Simulation summary

When LiCsI$_{2}$ (space group P4/nmm) (+1.5% uniaxial strain along [001]) is calculated with DFT (r2SCAN), the lattice constant a is 5.615 Å, the lattice constant c is 10.81 Å, the density is 3.835 g/cm³, the mean distance to the nearest neighbour is 3.091 Å, the shortest distance from Li to its first shell of neighbours is 2.735 Å and the longest distance from Li to its first shell of neighbours is 2.962 Å. When AgNaS (space group P4/nmm) is calculated with r²SCAN0, the computed smallest direct gap is 2.272 eV. When Ga4AlAs2Bi3 (space group Imm2) is calculated with PET-OMat-S (machine-learned potential) (remark: metallic, and in good metals electrons carry most of the heat; the lattice part leaves out scattering by electrons, so may be too high), the lowest optical phonon at the zone centre (negative if imaginary) is 30.56 cm⁻¹, the mean lattice thermal conductivity at 300 K is 5.637 W/(m K) and the mean lattice thermal conductivity at 300 K with a single isotope of each element is 5.661 W/(m K). When Cd$_{5}$Mg$_{2}$STe$_{6}$ (space group R3m) (-1.2% biaxial strain in the (0001) plane) is calculated with GW (G0W0@r²SCAN), the computed smallest direct gap is 1.364 eV.